First-principles data

| Crystal | Space group | Method | Result |
|---|---|---|---|
| W4Gd2O15 | #2 | r2SCAN | VB1–VB2 splitting in the spin channel of the VBM 0.00 eV |
| LaNpN3 | Pnma | r2SCAN | VB1–VB2 splitting in the spin channel of the VBM 0.00 eV |
| NdCrO3 | Pnma | r2SCAN+U | VB1–VB2 splitting in the spin channel of the VBM 0.00 eV |
| C14H18N12NiO8 | P-1 | r2SCAN+rVV10 | VB1–VB2 splitting in the spin channel of the VBM 0.16 eV; magnitude of the VBM offset between spin channels 0.30 eV |
| IrNiZn2O6 | #14 | r2SCAN+U | VB1–VB2 splitting in the spin channel of the VBM 0.02 eV |
| Dy2NpN4 | Pbam | r2SCAN | VB1–VB2 splitting in the spin channel of the VBM 0.00 eV |
| C12H22CoO6 | #2 | r2SCAN+rVV10 | VB1–VB2 splitting in the spin channel of the VBM 0.30 eV; magnitude of the VBM offset between spin channels 0.40 eV |
| USrCs2Se4 | #10 | r2SCAN+rVV10 | VB1–VB2 splitting in the spin channel of the VBM 0.33 eV |
| C2H20CuLi2N6O22P6 | #2 | r2SCAN+rVV10 | VB1–VB2 splitting in the spin channel of the VBM 0.86 eV; magnitude of the VBM offset between spin channels 0.60 eV |
| Ba2UMoO6 | Fm-3m | r2SCAN+U | VB1–VB2 splitting in the spin channel of the VBM 0.46 eV |
| LiCoSO5H | #14 | r2SCAN+U | VB1–VB2 splitting in the spin channel of the VBM 0.10 eV |
| RhPtF6 | #2 | r2SCAN | VB1–VB2 splitting in the spin channel of the VBM 0.05 eV |